formula & case & method & result \\
\hline
TS of the protolysis SiCl$_4$(g) + PH$_3$(g) → PH$_2$SiCl$_3$(g) + HCl(g) & singlet reaction channel & ωB97X-D3(BJ) & breaking Si–Cl bond length 3.12 angstrom; Si–Cl Mayer BO (bond being broken) 0.18; breaking H–P bond length 1.48 angstrom; H–P Mayer BO (bond being broken) 0.72; distance between the Si and P atoms of the bond being made 2.24 angstrom; Mayer's bond order for the nascent silicon-phosphorus bond 0.92 \\
the first transition state in the aqueous cleavage of the Si-Cl bond of Si(SiH3)3-Cl (a cluster model of silicon after a halogen's etch) by HF & 1 further explicit water, etchant at 1 mol/L, associative path; at this point: Si-F forms and H transfer & B3LYP-D4/C-PCM & r(Si–Cl_leaving) 2.337 angstrom; imaginary-mode frequency ν$_i$ (magnitude) 202 1/cm; internuclear distance of the nascent Si–F bond 2.060 angstrom; angle θ between the incipient bond and the bond to the leaving group (LG) 179 deg \\
intermediate in the aqueous cleavage of the Si-Cl bond of Si(SiH3)3-Cl (a cluster model of silicon after a halogen's etch) by water & 4 further explicit waters, in pure water, associative path; at this point: adduct & B3LYP-D4/C-PCM & r(Si–Cl_leaving) 2.630 angstrom; silicon–oxygen distance in the new bond 1.864 angstrom; new bond–leaving group bond angle 178 deg \\
gas-phase addition MoO2Br2 + SiCl(CH3)3 → MoO(Si(CH3)3(O))Br2Cl & - & ωB97X-D3(BJ) & r(Si···Cl) in the product (cleaved bond) 4.89 angstrom; MBO of the broken Si–Cl bond in the product 0.00; Mo-Cl distance in the product (new bond) 2.29 angstrom; Mayer bond index for the Mo-Cl bond formed in the product 1.07; Si-O distance in the product (new bond) 1.72 angstrom; Mayer bond index for the Si-O bond formed in the product 0.81 \\
transition state of the gas-phase addition WOF4 + SiCl(CH3)3 → W(Si(CH3)3(O))ClF4 & singlet reaction channel & ωB97X-D3(BJ) & breaking Si–Cl bond length 2.50 angstrom; Si–Cl Mayer BO (bond being broken) 0.48; distance between the W and Cl atoms of the bond being made 2.45 angstrom; Mayer's bond order for the nascent tungsten-chlorine bond 0.67; distance between the Si and O atoms of the bond being made 2.00 angstrom; Mayer's bond order for the nascent silicon-oxygen bond 0.49 \\
the transition state of the gas-phase ligand exchange RhCl3 + SiH2I2 → RhCl2I + SiH2ClI & singlet path & ωB97X-D3(BJ) & distance between the Si and Cl atoms of the bond being made 2.42 angstrom; Mayer's bond order for the nascent silicon-chlorine bond 0.60 \\
second transition state in the aqueous cleavage of the Si-Cl bond of Si(SiH3)3-Cl (a cluster model of silicon after a halogen's etch) by HF & 4 further explicit waters, etchant at 1 mol/L, associative path; at this point: Si-Cl breaks & B3LYP-D4/C-PCM & r(Si–Cl_leaving) 2.885 angstrom; imaginary-mode frequency ν$_i$ (magnitude) 53 1/cm \\